DFT results

| crystal | system | method | remark | +2/+1 CTL referenced to the VBM of amorphous La2O3 [eV] |
|---|---|---|---|---|
| a-La2O3/a-SiO2 interface with a nearby oxygen vacancy | layer: amorphous La2O3, distance from interface 1: 0.5 Å, bonded atoms: 2 La + 1 Si | HISS | one site in one model; a nearby site is lower; a lower state of another sort isn't counted; not converged with the cell's size; a lower structure may be missing; the same calculation in HSE06 missed its lab check | 1.65 |